Relaxed structures from a DFT study of the gas-phase ligand exchange TiCpCl3 + SiH3N(CH3)2 → Ti(N(CH3)2)CpCl2 + SiH3Cl

They can include metastable forms and fragments. Learned potentials proposed many of the starting structures.

A free molecule (7 C, 2 Cl, 11 H, 1 N and 1 Ti atoms, singlet), relaxed in ωB97X-D3(BJ):
22
pbc="F F F"
Ti 0.678 0.563 0.289
C -0.027 1.343 -2.164
H 0.335 0.875 -3.096
H -0.89 1.996 -2.386
H 0.78 1.985 -1.783
N -0.402 0.315 -1.191
C -1.461 -0.53 -1.694
H -1.739 -1.304 -0.969
H -1.148 -1.031 -2.628
H -2.363 0.068 -1.921
C 0.102 -1.612 0.898
H -0.068 -2.358 0.122
C 1.347 -1.324 1.501
H 2.299 -1.788 1.253
C 1.155 -0.258 2.414
H 1.936 0.243 2.985
C -0.218 0.092 2.399
H -0.676 0.903 2.962
C -0.869 -0.734 1.455
H -1.924 -0.68 1.19
Cl 2.788 0.515 -0.518
Cl 0.365 2.72 0.881
